The B–B complex (B_Si–B_Si) in low quartz (silica) (charge -1, C1 symmetry, local vibrational mode: the 3rd highest of 3, shared by the defect's B and B, in a phonon gap) was studied in RPBE at r2SCAN's lattice (remark: its lab check passed, but had no case like this; may lie within the host's longitudinal optical band), where its wave number within the harmonic approximation equals 826 cm^-1.

The band of the Si-P stretch of PH2 bonded to Si (mixed with the motion of the slab's own bonds; one mode per cell) at the reacting site after the step PH3(g) → PH2* + H* (at two bonded surface atoms (bare Si and bare Si)) on otherwise H-covered Si(110) (1.3 nm² cell) was studied in rev-vdW-DF2 (remark: the product may have lower forms), where its wave number (harmonic) equals 437 cm^-1.